Simulation summary

Formula  System  Theory  Remark  Result
the aqueous cleavage of the Ge-O bond of GeCl3-OGeH3 (a cluster model of GeO2) by HF with H3O⁺  3 further explicit waters, etchant at 1 mol/L, its parts already together, associative path  LC-ωPBE-D3(BJ)/SMD//B3LYP-D4  this method missed its lab check  G_rel of TS4 (Ge-O scission, H transfer, T = 25 °C, isolated reactants as zero) 51.8 kJ mol⁻¹; ΔG(separated reactants → product complex) at 25 °C 40.2 kJ mol⁻¹
silicon nitride wet-etch step in which water, aided by H2SO4, cleaves the Si-N bond of the model cluster Si(NH2)3-N(SiH3)2 in aqueous solution  3 further explicit waters, etchant at 1 mol/L, its parts already together, associative path  ωB97M-V/C-PCM//B3LYP-D4  this method missed its lab check  Gibbs free energy of the fourth transition state (Si-N bond cleavage) relative to the separated reactants at 25 °C -31.7 kJ mol⁻¹; ΔG(separated reactants → product complex) at 25 °C -123.1 kJ mol⁻¹
reaction in water in which HF, acting with H3PO4, cleaves the Si–O bond of a SiF3-OSiH3 cluster used to model SiO2  3 further explicit waters, etchant at 1 mol/L, its parts already together, associative path  ωB97M-V/SMD//B3LYP-D4  this method missed its lab check  G_rel of TS4 (Si-O scission, H transfer, T = 25 °C, isolated reactants as zero) 30.1 kJ mol⁻¹; ΔG(separated reactants → product complex) at 25 °C 19.4 kJ mol⁻¹
aqueous cleavage of the Si-N bond of Si(NH2)2(OH)-NHSiH3 (a cluster model of silicon nitride) by water (helped by acetic acid)  3 further explicit waters, etchant at 1 mol/L, associative path  ωB97M-V/C-PCM//B3LYP-D4  this method missed its lab check  ΔG (separated reactants → TS4, Si–O bond forms, T = 25 °C) 5.2 kJ mol⁻¹; ΔG_IM4 relative to the sum of the isolated reactants (adduct, T = 25 °C) 0.1 kJ mol⁻¹; ΔG(INT5, adduct) at 25 °C relative to separated reactants -6.8 kJ mol⁻¹; Gibbs energy of the sixth transition state relative to the separated reactants (2 H transfers, 25 °C) 16.3 kJ/mol; relative free energy ΔG of the adduct intermediate Int6 at 25 °C with the separated reactants taken as zero -24.7 kJ mol⁻¹; Gibbs energy of the seventh transition state relative to the separated reactants (Si-N breaks, 25 °C) -9.6 kJ/mol